Computed values

2H-lead(II) iodide, +3% biaxial strain in the (0001) plane | rev-vdW-DF2 | lattice parameter a 4.709 angstrom | lattice constant c 6.808 angstrom | crystallographic density D$_{x}$ 5.856 g/cm³ | average nearest-neighbor distance 3.271 angstrom | shortest I nearest-neighbour distance 3.271 angstrom | maximum first-shell bond length around iodine 3.271 angstrom [lab value: unstrained PbI2 (C6 type, P-3m1): density 6.06 g/cm³; unstrained PbI2 (P-3m1): a = 4.54 Å]